Simulation summary

Within LC-ωPBE-D3(BJ)/SMD//B3LYP-D4, the aqueous-phase peracetic acid oxidation of the Si-Ge bond in a SiH3-GeH3 cluster representing SiGe (etchant conc. 1 M, single-step oxidation, 3 added explicit H₂O) (remark: this method missed its lab check) is found to have a ΔG of the reactant complex vs. separated reactants (25 °C) of 22.2 kJ mol⁻¹, a Gibbs energy of the transition state relative to the separated reactants (Si-O forms, Ge-O forms, Si-Ge breaks, O-O breaks and H transfer, 25 °C) of 133.1 kJ/mol and a product-complex free energy at 25 °C, referenced to the free reactants of -408.5 kJ mol⁻¹.
amorphous HfO2 between (111)-oriented platinum electrodes (interface number 2) was studied in LAK (remark: one small model of the interface; run without spin; the same calculation in HSE06 failed its lab check), where its electron barrier height ΦB,n at the electrode/oxide interface equals 2.94 eV.
Within LAK, CsCl-type YIn (after r2SCAN structural relaxation) is found to have a product of bulk resistivity and electron mean free path, ρ₀λ, for constant mean free path of 24.5 ×10⁻¹⁶ Ω m².
the gas-phase electron-impact dissociative ionization IrH2F + e⁻ → H⁺ + IrHF + 2e⁻ was studied in r²SCAN-D4//ωB97X-D3(BJ) (remark: not checked against measurements; a ground state's spin is unsure), where its 0 K thermochemical threshold energy equals 16.83 eV.
an isolated pair of neutral S and Tc atoms (lowest electronic state found, relative to the separate atoms) was studied in scalar-relativistic ωB97M-V (remark: not checked against measurements), where its two-body interaction energy at 0.25 Å separation equals 7501.3 eV, its two-body interaction energy at 0.3 Å separation equals 4935.8 eV, its two-body interaction energy at 0.35 Å separation equals 3439.6 eV, its two-body interaction energy at 0.4 Å separation equals 2432.5 eV, its two-body interaction energy at 0.45 Å separation equals 1731.9 eV and its two-body interaction energy at 0.5 Å separation equals 1266.4 eV.
A Ge vacancy (charge 0; 0.5 Å into the Si0.75Ge0.25 from the interface; nearest its centre are O at 1.5 Å, Si at 2.2 Å and Ge at 2.4 Å) in a stack of SiO2/strained-Si0.75Ge0.25(001) (in-plane lattice constant of Si) was studied in PBEsol on HSE06 geometries (remark: atoms' shifts narrowly missed their lab check; one small model of the interface; the alloy is an ordered stand-in; atoms move off their sites), where its initial-state O 1s binding energy shift due to the defect, for a single atom 3.8 Å from the defect centre equals 0.07 eV, its initial-state O 1s binding energy shift due to the defect, for a single atom 3.9 Å from the defect centre equals 0.07 eV, its initial-state Si 2p core-level shift (CLS) in binding energy due to the defect for a single atom at 3.9 Å from its centre (lower in value of 2 inequivalent sites there) equals -0.06 eV, its defect-induced Si 2p XPS binding energy shift in the initial-state approximation for the one atom of the higher-valued of 2 types located 3.9 Å from the center of the defect equals 0.01 eV and its initial-state O 1s binding energy shift due to the defect, for a single atom 4.0 Å from the defect centre equals -0.12 eV.
2,2,6,6-tetramethyl-3,5-heptanedione (enol) adsorbed on Si(100)-(2×1), with one Cl on each dimer atom (0.42 intact molecules per nm²) was studied in r²SCAN+rVV10, where its Bader net charge on the adsorbed molecule or its fragments equals 0.01 e and its ΔE_vac on adsorption equals -0.18 eV.
gaseous FeBr(CO)2⁺ (quintet, cation of: bromodicarbonyliron) was studied in ωB97X-D3(BJ), where its zero-point energy equals 0.427 eV, its lowest normal-mode frequency (harmonic) equals 40 cm-1 and its harmonic wavenumber of the highest-frequency mode equals 2350 cm-1.